{"compound": "MgAg(110)/Ag(110) interface", "method": "r2SCAN+rVV10", "work of separation per unit area [J/m²]": 2.01, "shortest distance across the interface [Å]": 2.67, "interfacial contact potential [eV]": -0.14}
{"compound": "PtCoO2(11−20) (delafossite structure)–Rh(111) interface", "method": "r2SCAN+rVV10", "interface separation energy [J/m²]": 2.80, "interfacial work of adhesion (bounded above by 2γ of the metal) [J/m²]": 2.80, "equilibrium contact angle [degrees]": 87, "interface spacing [Å]": 2.06}
{"compound": "NaCl(001) (rock salt structure)–CuAu(101) interface", "method": "r2SCAN+rVV10 with HSE06 band edges", "n-SBH [eV]": 3.27}
{"compound": "Ti5Si3 on F-terminated diamond(001)", "method": "r2SCAN", "specific interfacial energy [J/m²]": -1.63}
{"compound": "Pd(100) contact to NiO(100)", "method": "r2SCAN+rVV10 with HSE06 band edges", "remark": "this method failed a lab check: a barrier's change between two metals on one substrate", "n-SBH [eV]": 2.90, "p-SBH [eV]": 1.73}
{"compound": "SrCuAs(10-12) on top of Pb2ZrTiO6(100) [perovskite (110)]", "method": "r2SCAN+rVV10 with HSE06 band edges", "VBM of SrCuAs relative to Pb2ZrTiO6 [eV]": 2.43}
{"compound": "monolayer WSe2 on Ir(100)", "method": "r2SCAN+rVV10", "unrelaxed separation energy per unit area [J/m²]": 1.182, "interface distance d [Å]": 2.463, "work function Φ of the contact [eV]": 5.751, "vacuum-level shift ΔE_vac upon sheet adsorption [eV]": -1.283}
{"compound": "MgAu(111)/Pr2O2S(0001) interface", "method": "r2SCAN+rVV10", "remark": "this method failed a lab check: work of separation", "work of separation per unit area [J/m²]": 0.99}
{"compound": "Pd3S(001)/Ba2OTe(001) interface", "method": "r2SCAN+rVV10", "shortest distance across the interface [Å]": 2.61, "interface dipole [eV]": 1.61}
{"compound": "TiAl(110)/Te(10-10) interface", "method": "r2SCAN+rVV10", "shortest distance across the interface [Å]": 2.62, "interface dipole [eV]": -0.36}
{"compound": "Zr0.8Lu0.2O1.9/GaN stack", "method": "r2SCAN with hybrid band edges", "remark": "a learned potential made the glass; this method failed a lab check: barrier for electrons", "CBM of Zr0.8Lu0.2O1.9 relative to GaN [eV]": 1.546}
{"compound": "NiAl(110) on Mo-ended MoB2(0001) (rhombohedral MoB2 structure)", "method": "r2SCAN+rVV10", "interface separation energy [J/m²]": 4.13, "interfacial work of adhesion (bounded above by 2γ of the metal) [J/m²]": 4.00, "equilibrium contact angle [degrees]": 0, "interface spacing [Å]": 2.20}
{"compound": "BiOCl(001) on top of rhombohedral BaTiO3(11-20)", "method": "r2SCAN+rVV10 with HSE06 band edges", "VBM of BiOCl relative to BaTiO3 [eV]": -0.86}
{"compound": "β-AlGa0.5In0.5O3/β-In0.5Al0.5GaO3 heterojunction, coherently strained to (010)-oriented β-AlGa0.5In0.5O3", "method": "a dielectric-dependent hybrid + spin-orbit coupling", "remark": "this method failed a lab check: barrier for holes", "VBM of β-AlGa0.5In0.5O3 relative to β-In0.5Al0.5GaO3 [eV]": -0.279}
{"compound": "Co2Si(101)/InSe(0001) [P-6m2] interface", "method": "r2SCAN+rVV10", "shortest distance across the interface [Å]": 2.22, "interface dipole [eV]": -0.04}
{"compound": "monoclinic MoO2(10-1)/MgH2(100) interface", "method": "r2SCAN+rVV10", "remark": "this method failed a lab check: work of separation", "work of separation per unit area [J/m²]": 2.23}
{"compound": "P21/c MoO2(10-1) on P63/mmc SrCuAs(10-10)", "method": "r2SCAN+rVV10", "shortest distance across the interface [Å]": 1.87, "interface dipole [eV]": 1.09}
{"compound": "tetragonal MoO2(100) contact to TeO3(01-12)", "method": "r2SCAN+rVV10 with HSE06 band edges", "remark": "this method failed a lab check: a barrier's change between two metals on one substrate", "n-SBH [eV]": 1.05, "p-SBH [eV]": 2.09}
{"compound": "SrBi2Ta2O9(100) on top of GaAs(100)", "method": "r2SCAN+rVV10 with HSE06 band edges", "VBM of SrBi2Ta2O9 relative to GaAs [eV]": -2.55, "CBM of SrBi2Ta2O9 relative to GaAs [eV]": -0.12}
{"compound": "Pd2B/4H-SiC(000-1) interface", "method": "r2SCAN with HSE06 band edges", "remark": "this method failed its lab check", "n-SBH [eV]": 0.72, "p-SBH [eV]": 2.41}
{"compound": "PdBi2/GaN(0001) interface", "method": "r2SCAN with HSE06 band edges", "remark": "this method failed its lab check", "n-SBH [eV]": 0.52, "p-SBH [eV]": 2.64}
{"compound": "Zn0.6875Mg0.3125S0.125Te0.875/In0.125Al0.5Ga0.375Sb on GaSb(110)", "method": "HSE06 + spin-orbit coupling", "VBM of Zn0.6875Mg0.3125S0.125Te0.875 relative to In0.125Al0.5Ga0.375Sb [eV]": -0.953, "calculated energy gap of Zn0.6875Mg0.3125S0.125Te0.875 [eV]": 2.096, "calculated energy gap of In0.125Al0.5Ga0.375Sb [eV]": 1.055}
{"compound": "Sn(100)/AlSb(110) interface", "method": "r2SCAN+rVV10", "remark": "this method failed a lab check: work of separation", "work of separation per unit area [J/m²]": 0.74}
{"compound": "YNi/AlGaN2(000-1) interface", "method": "r2SCAN with HSE06 band edges", "remark": "this method failed its lab check", "n-SBH [eV]": 1.03, "p-SBH [eV]": 3.16}
{"compound": "Ba3V2O8(01-12) on top of PbZrO3(100)", "method": "r2SCAN+rVV10 with HSE06 band edges", "VBM of Ba3V2O8 relative to PbZrO3 [eV]": -1.35, "CBM of Ba3V2O8 relative to PbZrO3 [eV]": 0.46}
{"compound": "amorphous Zr0.8Sc0.2O1.9 on 4H-SiC", "method": "r2SCAN", "remark": "a learned potential made the glass", "insulator density [g/cm3]": 4.965, "optical permittivity of the dielectric": 4.429}
{"compound": "MgSe0.625S0.375/Cd0.6875Zn0.3125Se heterojunction, coherently strained to (001)-oriented InP", "method": "HSE06 + spin-orbit coupling", "CBM of Cd0.6875Zn0.3125Se relative to MgSe0.625S0.375 [eV]": -1.120, "VBM of MgSe0.625S0.375 relative to Cd0.6875Zn0.3125Se [eV]": -1.009, "calculated energy gap of MgSe0.625S0.375 [eV]": 3.686, "calculated energy gap of Cd0.6875Zn0.3125Se [eV]": 1.556}
{"compound": "largely disordered La3Ti in contact with Al2O3, with 4.5 interfacial O atoms per nm²", "method": "r2SCAN with HSE06 band edges", "remark": "a learned potential made the glass; doubtful", "p-SBH [eV]": 5.402}
{"compound": "ZnO/Mg0.3125Zn0.6875O on ZnO(10−10)", "method": "HSE06 + spin-orbit coupling", "CBM of Mg0.3125Zn0.6875O relative to ZnO [eV]": 0.350, "calculated energy gap of ZnO [eV]": 2.471, "calculated energy gap of Mg0.3125Zn0.6875O [eV]": 3.125}
{"compound": "I4/mcm Mo5Si3(110) on Pmmn CrSBr(001)", "method": "r2SCAN+rVV10 with HSE06 band edges", "remark": "this method failed a lab check: a barrier's change between two metals on one substrate", "n-SBH [eV]": 0.35, "p-SBH [eV]": 1.38}
{"compound": "Fm-3m Al(111) on R-3m Bi2Te3(0001)", "method": "r2SCAN+rVV10", "shortest distance across the interface [Å]": 2.86}
{"compound": "t-HfO2(001) on top of Zr3GeO8(001)", "method": "r2SCAN+rVV10 with HSE06 band edges", "VBM of HfO2 relative to Zr3GeO8 [eV]": 0.04, "CBM of HfO2 relative to Zr3GeO8 [eV]": 0.63}